Simulation summary

formula  case  theory  remark  standard Gibbs free energy change at 25 °C [kJ/mol]
the aqueous conversion of [Ge(C6H4O7)(OH)2(H2O)]²⁻ (octahedral, singlet, ligand bound by 1 alcohol O and 2 carboxyl O) to [Ge(C6H5O7)(OH)3]²⁻ (octahedral, singlet, ligand bound by 1 alcohol O and 2 carboxyl O, protonated at carboxyl O)  balanced by liquid water; ligand, in any protonation state: citrate  ωB97M-V/SMD//B3LYP-D4 with no outer waters  not checked against measurements  -11.9
aqueous conversion of [Cu(H2O)6]²⁺ (octahedral, doublet) to [Cu(H2O)5]²⁺ (square pyramidal, doublet)  water in the balanced reaction taken as liquid  PBE0-D3(BJ)/SMD//B3LYP-D4 with no outer waters  not checked against measurements  2.9
aqueous conversion of [Hg(C2H8N2)(H2O)3]²⁺ (distorted square pyramidal, singlet, ligand bound by 2 amine N) to [Hg(C2H9N2)(OH)(H2O)]²⁺ (T-shaped, singlet, ligand bound by 1 amine N, protonated at amine N)  balanced by liquid water; ligand, in any protonation state: ethylenediamine  LC-ωPBE-D3(BJ)/SMD//B3LYP-D4 with no outer waters  not checked against measurements  -19.3
the aqueous conversion of [Sc(SO4)(H2O)5]⁺ (pentagonal bipyramidal, singlet, ligand bound by 2 sulfuryl O) to [Sc(SO4)(H2O)7]⁺ (dodecahedral, singlet, ligand bound by 1 sulfuryl O)  balanced by liquid water; ligand, in any protonation state: sulfate  ωB97M-V/SMD//B3LYP-D4 with 12 explicit outer waters and a learned potential's vibrations  not checked against measurements; unsure by about 10 kJ/mol  2.0
aqueous conversion of [Hf(C6H5O7)(OH)2(H2O)2]⁻ (capped octahedral, singlet, ligand bound by 1 alcohol O and 2 carboxyl O, protonated at carboxyl O) to [Hf(C6H6O7)(OH)3(H2O)]⁻ (octahedral, singlet, ligand bound by 1 alcohol O and 1 carboxyl O, protonated at carboxyl O ×2)  balanced by liquid water; ligand, in any protonation state: citrate  ωB97M-V/SMD//B3LYP-D4 with no outer waters  not checked against measurements  6.5
the aqueous conversion of [Ni(C7H5N2)(H2O)5]⁺ (octahedral, triplet, ligand bound by 1 ring N) to [Ni(C7H6N2)(OH)(H2O)3]⁺ (square pyramidal, triplet, ligand bound by 1 ring N, protonated at ring N)  balanced by liquid water; ligand, in any protonation state: benzimidazole  ωB97M-V/SMD//B3LYP-D4 with no outer waters  not checked against measurements  15.6
aqueous conversion of [Zn(C3H4N2)(H2O)5]²⁺ (octahedral, singlet, ligand bound by 1 ring N, protonated at ring N) to [Zn(C3H4N2)(H2O)4]²⁺ (trigonal bipyramidal, singlet, ligand bound by 1 ring N, protonated at ring N)  balanced by liquid water; ligand, in any protonation state: imidazole  ωB97M-V/SMD//B3LYP-D4 with no outer waters  not checked against measurements  0.8
aqueous conversion of [Mg(C4H4O6)(H2O)5] (octahedral, singlet, ligand bound by 1 carboxyl O, protonated at alcohol O ×2) to [Mg(C4H4O6)(H2O)4] (octahedral, singlet, ligand bound by 1 alcohol OH and 1 carboxyl O, protonated at alcohol O and coordinated alcohol O)  balanced by liquid water; ligand, in any protonation state: L-tartrate  PBE0-D3(BJ)/SMD//B3LYP-D4 with no outer waters  not checked against measurements  2.0
reaction [SnCl2(OH)3(H2O)]⁻ (octahedral, singlet) → [SnCl2(OH)3]⁻ (trigonal bipyramidal, singlet) in water  water in the balanced reaction taken as liquid  r2SCAN-D4/SMD//B3LYP-D4 with no outer waters  not checked against measurements  1.5
the aqueous conversion of [Bi(H3SiO4)(H2O)7]²⁺ (dodecahedral, singlet, ligand bound by 1 O, protonated at O ×3) to [Bi(H3SiO4)(H2O)6]²⁺ (pentagonal bipyramidal, singlet, ligand bound by 1 O, protonated at O ×3)  balanced by liquid water; ligand, in any protonation state: silicate  r2SCAN-D4/SMD//B3LYP-D4 with no outer waters  not checked against measurements  6.8
aqueous conversion of [Au(C2H3N3)(H2O)3]³⁺ (square planar, singlet, ligand bound by 1 ring N, protonated at ring N) to [Au(C2H4N3)(OH)(H2O)2]³⁺ (square planar, singlet, ligand bound by 1 ring N, protonated at ring N ×2)  balanced by liquid water; ligand, in any protonation state: 1,2,4-triazole  r2SCAN-D4/SMD//B3LYP-D4 with no outer waters  not checked against measurements  -8.0
the aqueous conversion of [Hg(C2O4)(H2O)3] (distorted square pyramidal, singlet, ligand bound by 2 carboxyl O) to [Hg(C2HO4)(OH)] (linear, singlet, ligand bound by 1 carboxyl O, protonated at carboxyl O)  balanced by liquid water; ligand, in any protonation state: oxalate  r2SCAN-D4/SMD//B3LYP-D4 with no outer waters  not checked against measurements  -10.8
the aqueous conversion of [WO2(C3H3O4)2(H2O)] (octahedral, singlet, ligand bound by 3 carboxyl O, protonated at carboxyl O ×2) to [WO2(C3H3O4)2] (octahedral, singlet, ligand bound by 4 carboxyl O, protonated at carboxyl O ×2)  balanced by liquid water; ligand, in any protonation state: malonate  ωB97M-V/SMD//B3LYP-D4 with 12 explicit outer waters and a learned potential's vibrations  not checked against measurements; unsure by about 10 kJ/mol; a species often fell apart among outer waters  10.0
aqueous conversion of [GaCl3(H2O)] (tetrahedral, singlet) to [GaCl3(H2O)2] (trigonal bipyramidal, singlet)  water in the balanced reaction taken as liquid  PBE0-D3(BJ)/SMD//B3LYP-D4 with no outer waters  not checked against measurements  11.1
aqueous conversion of [HfF(OH)(H2O)5]²⁺ (distorted pentagonal bipyramidal, singlet) to [HfF(OH)(H2O)6]²⁺ (dodecahedral, singlet)  water in the balanced reaction taken as liquid  PBE0-D3(BJ)/SMD//B3LYP-D4 with no outer waters  not checked against measurements  11.5
aqueous conversion of [La(OH)3(H2O)5] (dodecahedral, singlet) to [La(OH)3(H2O)3] (trigonal prismatic, singlet)  water in the balanced reaction taken as liquid  ωB97M-V/SMD//B3LYP-D4 with 12 explicit outer waters and a learned potential's vibrations  not checked against measurements; unsure by about 10 kJ/mol  8.0
the aqueous conversion of [Fe(CH3N5)2(OH)2(H2O)2]⁺ (distorted octahedral, sextet, ligand bound by 2 ring N, protonated at ring N ×2) to [Fe(CH3N5)2(OH)2(H2O)]⁺ (trigonal bipyramidal, sextet, ligand bound by 2 ring N, protonated at ring N ×2)  balanced by liquid water; ligand, in any protonation state: 5-aminotetrazolate  PBE0-D3(BJ)/SMD//B3LYP-D4 with no outer waters  not checked against measurements  3.5
reaction [SnF(OH)4(H2O)]⁻ (octahedral, singlet) → [SnF(OH)4]⁻ (trigonal bipyramidal, singlet) in water  water in the balanced reaction taken as liquid  ωB97M-V/SMD//B3LYP-D4 with no outer waters  not checked against measurements  -1.3
aqueous conversion of [ZnCl(OH)(H2O)2] (distorted tetrahedral, singlet) to [ZnCl(OH)(H2O)] (trigonal planar, singlet)  water in the balanced reaction taken as liquid  LC-ωPBE-D3(BJ)/SMD//B3LYP-D4 with no outer waters  not checked against measurements  22.0
the aqueous conversion of [MoF2(OH)3(H2O)]⁻ (distorted octahedral, triplet) to [MoF2(OH)3]⁻ (trigonal bipyramidal, triplet)  balanced by liquid water  r2SCAN-D4/SMD//B3LYP-D4 with no outer waters  not checked against measurements  -9.7
the aqueous conversion of [Ta(H3SiO4)2(OH)3(H2O)] (octahedral, singlet, ligand bound by 2 O, protonated at O ×6) to [TaO(H3SiO4)2(OH)(H2O)2] (octahedral, singlet, ligand bound by 2 O, protonated at O ×6)  balanced by liquid water; ligand, in any protonation state: silicate  ωB97M-V/SMD//B3LYP-D4 with 12 explicit outer waters and a learned potential's vibrations  not checked against measurements; unsure by about 10 kJ/mol  8.0
aqueous conversion of [Ba(C2H4O7P2)(H2O)6]²⁻ (distorted capped square antiprismatic, singlet, ligand bound by 3 phosphoryl O, protonated at alcohol O) to [Ba(C2H5O7P2)(OH)(H2O)6]²⁻ (tricapped trigonal prismatic, singlet, ligand bound by 2 phosphoryl O, protonated at alcohol O and phosphoryl O)  balanced by liquid water; ligand, in any protonation state: 1-hydroxyethane-1,1-diphosphonate  r2SCAN-D4/SMD//B3LYP-D4 with no outer waters  not checked against measurements  16.4
aqueous conversion of [Al(H3SiO4)(OH)(H2O)4]⁺ (octahedral, singlet, ligand bound by 1 O, protonated at O ×3) to [Al(H3SiO4)(OH)(H2O)3]⁺ (trigonal bipyramidal, singlet, ligand bound by 1 O, protonated at O ×3)  balanced by liquid water; ligand, in any protonation state: silicate  PBE0-D3(BJ)/SMD//B3LYP-D4 with no outer waters  not checked against measurements  1.1
the aqueous conversion of [Ga(C5H7O2)(OH)(H2O)3]⁺ (octahedral, singlet, ligand bound by 2 carbonyl O) to [Ga(C5H7O2)(OH)(H2O)2]⁺ (trigonal bipyramidal, singlet, ligand bound by 2 carbonyl O)  balanced by liquid water; ligand, in any protonation state: acetylacetonate  LC-ωPBE-D3(BJ)/SMD//B3LYP-D4 with no outer waters  not checked against measurements  6.9